Q: What does r²SCAN give for Sr2Cu3AlGe4 (space group P-4m2)?
A: The 3d orbital population per Cu atom (occupied states) is 9.7, the mean energy of the filled copper 3d states measured from the Fermi level is -3.29 eV, the 3p orbital population per Al atom (occupied states) is 2.2, the mean energy of the filled aluminum 3p states measured from the Fermi level is -4.36 eV, the 4s orbital population per Ge atom (occupied states) is 1.5 and the mean energy of the filled germanium 4s states measured from the Fermi level is -8.50 eV.

Q: What does r²SCAN give for La4B6O15 (space group C2/c)?
A: The 5d orbital population per La atom (occupied states) is 1.1, the band center ε_5d − E_VBM of occupied La states is -2.59 eV, the 4f orbital population per La atom (occupied states) is 0.2, the band center ε_4f − E_VBM of occupied La states is -1.62 eV, the 2p orbital population per B atom (occupied states) is 1.0 and the band center ε_2p − E_VBM of occupied B states is -5.15 eV.